Calculated properties

Within r2SCAN+rVV10, CsKCaBr4 [I4mm, tetragonal] is found to have a dNN(Ca–Br) of 2.79 angstrom, a dNN(K–Br) of 3.32 angstrom and a dNN(Cs–Br) of 3.41 angstrom.